Calculated properties

formula  case  functional  remark  min. N-Si bond distance [angstrom]  maximum N–Si bond length [angstrom]  N–In bond length to the adsorbate [angstrom]
bare (0001) β-Si3N4  surface N atom (bonded to 2 Si, and to In of the adsorbate; 0.2 Å below the adsorbate-free surface's top heavy atom) beside intact adsorbed InMe3, adsorbed at a surface density of 0.67 × 10¹⁴ per cm²  r²SCAN+rVV10  the surface is metastable, as it has a lower form; partly dissociated, with a bond stretched by over 18%; at best metastable, as a reacted form is lower  1.63  1.75  2.22